r2SCAN+rVV10 predicts that atomic N adsorbed on InP(100)-(2×2), ending in P dimers with one H each (coverage 0.72 per nm², reacted: NH (with H from the surface, on In and P)) (remark: not checked against measurements; other products may be lower) has a reactive chemisorption energy, gas-phase reference (negative = exothermic) of -4.16 eV.

HSE gives an Al vacancy near the interface of Si<sub>3</sub>N<sub>4</sub> on polar Al<sub>0.25</sub>Ga<sub>0.75</sub>N surfaces (depth 5.8 Å into Al<sub>0.25</sub>Ga<sub>0.75</sub>N from interface 1 (metal-face Al<sub>0.25</sub>Ga<sub>0.75</sub>N(0001)/Si<sub>3</sub>N<sub>4</sub> interface), bonded to 4 N) (remark: one site in one model; not converged with the cell's size; this method missed its lab check) an effective correlation energy U (negative for negative-U behavior), charge state -2 of 0.51 eV.

DD-PBE0 on HSE06 geometries predicts that a Sc–Zr defect pair (ScAl–ZrAl) in aluminum nitride (charge 0, spin 1/2, about C1 symmetry, nucleus: Al with 4 N at 1.88 to 1.89 Å, 3.2 Å from the atom with the most spin) (remark: the isotropic part lacks core polarization) has an isotropic component of the aluminum-27 hyperfine interaction of 16.3 MHz and a ²⁷Al dipolar hyperfine coupling b (A<sub>∥</sub> = a<sub>iso</sub> + 2b) of 0.76 MHz.

LAK on r2SCAN geometries gives an O atom (bonded to 1 In and 2 Ga; 2.34 Å from the defect) at interstitial H (charge +1; as a hydroxyl; nearest metals Ga at 2.4 Å, Ga at 2.5 Å, Ga at 2.6 Å, Ga at 3.0 Å and Ga at 3.4 Å) in amorphous In-Ga oxide (In:Ga = 1:5) (remark: such values missed their lab check; a learned potential made the glass) a ¹⁷O C_Q of 5.70 MHz.